With DFT-r2SCAN, we obtain for the (130) surface of CoTi6N4 in Cmcm a surface energy of 1.87 J/m2.